Computed values

Na2Cd3(P2O7)2 (P-1, #2) | r2SCAN | electron mass (at 3° from a): 0.42 m_e | electron mass (at 15° from [1−1−1]): 0.47 m_e | electron mass (at 11° from [01−1]): 0.55 m_e
Sr2Cu3AlGe4 (P-4m2) | r2SCAN | calculated band gap: 0.00 eV
C13H8Cl2O (C2/c) | r2SCAN+rVV10 shifted to the HSE06 gap | refractive index at 589 nm (along c): 1.61 | refractive index at 589 nm (along b): 1.99 | refractive index at 589 nm (perpendicular to the bc plane): 2.15
Tl2CdFeCl6 (P4mm, #99) | r2SCAN+U+rVV10 | hole mass (in the ab plane): 15 m_e | hole mass (along c): 16 m_e
Pd2SnBi (Pmmn, #59) | r2SCAN | elastic constant (C44): 46.5 GPa | elastic constant (C55): 14.8 GPa | elastic constant (C66): 51.2 GPa
YAlB4 (Cmmm, #65) | r2SCAN | nearest neighbours (B–B): 1.72 Å | nearest neighbours (Al–B): 2.30 Å | nearest neighbours (Y–B): 2.64 Å
La2Mn3Cu9P7 (P-6, #174) | r2SCAN (remark: metallic, and in good metals electrons carry most of the heat) | bulk over shear modulus: 1.93 | longitudinal sound speed: 5.39 km/s | transverse sound speed: 2.98 km/s | mean sound speed: 3.32 km/s | Debye temperature: 403 K | minimum lattice thermal conductivity: 1.0 W/(m K)
Fr2MoF6 (I4/mmm) | r2SCAN+U | electron mass (in the ab plane): 16 m_e
Ca3ReH7 (P6_3/mmc, #194) | r2SCAN shifted to the HSE06 gap | refractive index at long wavelengths: 2.11 | electronic permittivity: 4.44 | refractive index at 589 nm: 2.23 | birefringence at long wavelengths: 0.001 | birefringence at 589 nm: 0.010 | onset of direct absorption at 1 per μm: 2.64 eV
Mg13Ga3 (Amm2, #38) | r2SCAN | volume: 21.3 Å³/atom
VFe3Ga (Cmcm) | r2SCAN | electrons per atom (filled shells, V 3d): 3.9 | band centre from the Fermi level (filled shells, V 3d): -2.34 eV | electrons per atom (filled shells, Fe 3d): 6.8 | band centre from the Fermi level (filled shells, Fe 3d): -2.72 eV | electrons per atom (filled shells, Ga 4s): 1.3 | band centre from the Fermi level (filled shells, Ga 4s): -7.83 eV
Y5Pd4Au (P4/mmm, #123) | r2SCAN | calculated band gap with spin-orbit coupling: 0.00 eV
Rb2NpCl6 (Fm-3m, #225) | r2SCAN+U | magnetisation: 0.12 T
SrPt4In6 (I-42m, #121) | r2SCAN | bulk modulus: 102 GPa
6H-perovskite Ba3TiIr2O9 | r2SCAN | net moment: 0.13 μB/atom
La2MnPd3As4 (P-4m2, #115) | r2SCAN | nearest neighbours (Pd–As): 2.52 Å | nearest neighbours (Mn–As): 2.60 Å | nearest neighbours (La–As): 3.30 Å
SrPd2Sn2 (C2/m, #12), 119Sn Mössbauer parameters | r2SCAN | isomer shift against CaSnO3 or SnO2 (Sn): 1.93 mm/s | quadrupole splitting (Sn): -1.24 mm/s | field gradient Vzz (Sn): 15.0 ×10²¹ V/m² | field gradient's asymmetry (Sn): 0.03
CsKSeO3 (P-3m1, #164) | HSE06 | calculated least direct gap: 5.77 eV | calculated band gap with spin-orbit coupling: 5.59 eV
Sc3InS6 (R3) | r2SCAN shifted to the HSE06 gap | calculated onset above band gap: 0.44 eV | onset of direct absorption at 10 per μm: 3.05 eV | direct absorption at 589 nm: 0.00 per μm | efficiency of an ideal solar cell 0.5 μm thick by direct absorption: 5.3 %
Ag4SO4 (I-42m, #121) | r2SCAN | volume: 15.4 Å³/atom
RbAsBrF3 (P-1) | r2SCAN | electrons per atom (filled shells, Br 4p): 5.6 | band centre from the valence band top (filled shells, Br 4p): -0.59 eV | electrons per atom (filled shells, F 2p): 5.6 | band centre from the valence band top (filled shells, F 2p): -4.64 eV
Zr2TiIr2In3 (Amm2) | r2SCAN | colour CIELAB (L*): 80 | colour CIELAB (a*): 2 | colour CIELAB (b*): 4 | colour CIELAB (C*): 4
Ru2TaIn (P4/mmm, #123) | r2SCAN | states at the Fermi level: 0.090 per eV per atom
Zr6CuAl2 (P-62m, #189) | r2SCAN | volume: 20.6 Å³/atom